Crystal, Space group, Functional, Distance to the next valence band [eV]
CsTlTiSe₃, C2/m, r2SCAN+rVV10, 0.00
orthorhombic Li₃AlF₆, -, r2SCAN, 0.00
K₃Sc₂RhO₆, C2/m, r2SCAN, 0.01
Pb₃Ga₃SbSi₂O₁₄, P321, r2SCAN, 0.06
Hg₂Sb₂O₇ pyrochlore, -, r2SCAN, 0.00
Al2(PO4)(OH)3, C2/m, r2SCAN, 0.01
SrB₂Se₆, Cmc2₁, r2SCAN+rVV10, 0.00
Sn₂OBr₂, C2/m, r2SCAN+rVV10, 0.29
Ac₂BiH₃, C2/m, r2SCAN, 0.02
Ba₃YIrO₆, R3̄c, r2SCAN, 0.00
descloizite (PbZnVO₄(OH)), -, r2SCAN, 0.06
C₁₂H₁₃F₃N₂O₅, P1, r2SCAN+rVV10, 1.14